Within HSE06 + transition-state theory with a kT/h prefactor, a near-interface Ge dangling bond with three Ge back-bonds at HfO2/Ge(001) (0.7 Å into the Ge from interface 2, the lower (001) face of Ge against HfO2, total charge 0, reaction: Ge-H + HF → Ge-F + H2) (remark: one path at one site in one model; an end point may not be fully relaxed; more than one step, with one saddle converged; HSE06 and r2SCAN have different tops; not checked against measurements) is found to have a zero-point-corrected log10 of the reverse reaction rate in s⁻¹ at 125 °C of 4.6 and a zero-point-corrected log10 of the reverse reaction rate in s⁻¹ at 400 °C of 8.2.